Simulation summary

[PBEsol on HSE06 bands+SOC] GaAlN2 in R-3m: spherically averaged electron mobility μn (300 K) = 546.8 cm² V⁻¹ s⁻¹, μe,ab (300 K) = 520.0 cm² V⁻¹ s⁻¹, μn (∥ c, T = 300 K) = 600.2 cm² V⁻¹ s⁻¹, p-type carrier mobility at 300 K (orientational average) = 42.07 cm² V⁻¹ s⁻¹, basal-plane hole mobility at 300 K = 39.66 cm² V⁻¹ s⁻¹, hole drift mobility μp (∥ c, T = 300 K) = 46.91 cm² V⁻¹ s⁻¹ [observed: Al0.5Ga0.5N (alloy, P63mc): electron mobility = 74 cm²/(V s) (film, 4.4e+18 carriers per cm³, n-type, Si-In co-doped); Al0.5Ga0.5N (alloy, wurtzite, P63mc): hole mobility = 2.7 cm²/(V s) (film, 2.2e+17 carriers per cm³, p-type, Mg-doped, on AlN/sapphire template)]
[HSE06@PBE] rock-salt CaS, +2.4% (001) biaxial strain, out-of-plane dimension fixed: theoretical electronic band gap = 3.60 eV [observed: unstrained CaS (NaCl structure, Fm-3m): band gap = 4.43 eV (2 K, indirect, X-Gamma)]
[DFT (LDA)] β-cristobalite-type GeO2 in I-42d: conduction-band effective mass = 0.47 m₀
[DFT-PBEsol] NbC in P-6m2, on the lattice of MoC: average distance from each atom to its closest neighbor = 2.181 angstrom, average distance from the Nb site to its 6 nearest neighbors = 2.181 angstrom
[DFT-PBE] CaNi2 in Fd-3m, on the lattice of CaPd2: net magnetization = 0.11 μ_B/atom
[DFT-PBE] In2GaP3 in I-4m2: average volume per atom = 24.6 A^3/atom
[DFT (r2SCAN)] C in R-3m, (0001)-plane biaxial strain: +1.2%: theoretical electronic band gap = 0.00 eV [observed: unstrained C (diamond, Fd-3m): band gap = 5.45 eV]
[DFT-PBEsol] Nowotny–Juza LiMgAs: lowest zone-center optical phonon frequency (negative if imaginary) = 248.0 cm-1, direction-averaged lattice contribution to the thermal conductivity at 300 K = 9.952 W m-1 K-1, Tr(κL)/3 at 300 K with zero isotopic mass variance = 10.13 W m-1 K-1
[MACE-MPA-0 (machine-learned potential)] WVC2 in R3m: isotropic shear modulus μ (Hill approximation) = 31.34 GPa, E_Hill = 89.26 GPa, single-crystal elastic constant C11 = 226.8 GPa, single-crystal elastic constant C12 = 162.6 GPa, single-crystal elastic constant C13 = 179.7 GPa, single-crystal elastic constant C33 = 286.8 GPa
[DFT-PBE] rock-salt CaTe: isotropic shear modulus μ (Hill approximation) = 23.77 GPa, E_Hill = 58.79 GPa, single-crystal elastic constant C11 = 83.06 GPa, single-crystal elastic constant C12 = 14.35 GPa, single-crystal elastic constant C44 = 18.50 GPa
[DFT-PBEsol] Nb2AlC MAX phase: basal-plane resistivity due to electron-phonon scattering at 300 K = 12.04 μΩ-cm, c-axis ρe-ph at 300 K = 56.40 μΩ-cm, λe-ph = 0.357, conduction-electron mean free path at 300 K = 8.883 nm [observed: resistivity = 29 μΩ cm (300 K)]
[DFT (LDA)] RuIr in R-3m: average volume per atom = 13.5 A^3/atom